DFT (r2SCAN) gives the (10-10) facet of Sc3RhAl3Si2 (space group P-62m) an electron work function of 3.45 eV. DFT (r2SCAN) gives the (131) surface of Co3Ga2Ge (space group Cmmm) an electron work function of 4.68 eV. DFT (r2SCAN) gives the (11-20) facet of C14 Laves phase ScTc2 (space group P6_3/mmc) an electron work function of 4.10 eV. DFT (r2SCAN) gives the (103) surface of Cr2B (space group I4/mcm) (no spin) an electron work function of 4.52 eV. In the lab, Cr2B (Fddd) shows a work function of 2.46 eV (extrapolated to 0 K from linear high-temperature dependence). DFT (r2SCAN) predicts that the (111) surface of Nd2MnGa6 (space group Fm-3m) has an electron work function of 4.31 eV. DFT (r2SCAN) gives the (211) facet of Sc2Au2Sn (space group P4/mbm) an electron work function of 4.01 eV. DFT (PBEsol) predicts that the (10-10) surface of C14 TiZn2 (space group P63/mmc) has an electron work function of 4.43 eV. DFT (r2SCAN) gives the (111) surface of ThNi2 (space group Cmmm) (no spin) an electron work function of 3.33 eV. DFT (r2SCAN) gives the (10-12) facet of Hf2Ta2Al3 (space group P6/mmm) an electron work function of 4.09 eV. DFT (r2SCAN) gives the (110) facet of BaNi8As4 (space group I4/m) (spin-paired calculation) an electron work function of 2.50 eV. DFT (r2SCAN) gives the (011) facet of CaIr3Si2 (space group Imma) an electron work function of 3.23 eV. DFT (r2SCAN) predicts that the (001) facet of ordered Ba0.5Sr0.5CuO2 (space group P4/mmm) has an electron work function of 1.23 eV. DFT (r2SCAN) predicts that the (041) surface of Ti2NbSi (space group Cmcm) has an electron work function of 3.87 eV. DFT (r2SCAN) predicts that the (201) facet of CaBe2Ge2-type BaPt2As2 has an electron work function of 3.95 eV. DFT (r2SCAN) predicts that the (211) facet of Ti2TaSi2 (space group P4/mbm) has an electron work function of 4.18 eV. DFT (r2SCAN) gives the (111) facet of Hf2MoIn (space group Fm-3m) an electron work function of 4.00 eV. DFT (r2SCAN) gives the (103) surface of Re2Be (space group I4/mcm) an electron work function of 4.64 eV. r2SCAN+rVV10 predicts that the (100) surface of La4BiTe3 (space group I4/mmm) has an electron work function of 2.92 eV. DFT (r2SCAN) predicts that the (001) facet of Ba3Al2Ge2 (space group Immm) has an electron work function of 1.67 eV. DFT (r2SCAN) predicts that the (120) facet of MoMnAs2 (space group Pmn2_1) has an electron work function of 4.63 eV. DFT (PBEsol) gives the (112) facet of Li4RuH5 (space group I4/m) an electron work function of 2.72 eV. DFT (r2SCAN) predicts that the (211) facet of Zr2Ir (space group I4/mcm) has an electron work function of 3.94 eV. DFT (r2SCAN) gives the (411) facet of ScAu8 (space group I4/mmm) an electron work function of 4.81 eV. DFT (r2SCAN) gives the (130) facet of CaRh5P3 (space group Cmcm) an electron work function of 4.39 eV.